First-principles data

low-density a-InGaZnO4 model with ρ = 5.53 g·cm⁻³, O atom (bonded to 1 In and 3 Zn; 3.48 Å from the defect) at an O vacancy holding two H (charge +2; as one H on metal and a hydroxyl; the missing O was bonded to 1 Ga and 2 Zn; nearest metals Ga at 2.1 Å, Zn at 2.2 Å, Zn at 2.5 Å, Zn at 3.3 Å and Ga at 3.9 Å) | LAK on r2SCAN geometries (remark: such values missed their lab check; a learned potential made the glass) | ¹⁷O NMR quadrupolar coupling parameter C_Q 1.52 MHz